otherwise hydrogen-covered silicon (110) face, band of the antisymmetric Si-Cl stretch of Cl bonded to Si (one mode per cell) at the reacting site after the step SiHCl3(g) → SiHCl2* + Cl* (at two bonded surface atoms (bare Si and bare Si)), cell area 1.3 nm² by rev-vdW-DF2 (remark: the product may have lower forms) → harmonic wavenumber 537 cm-1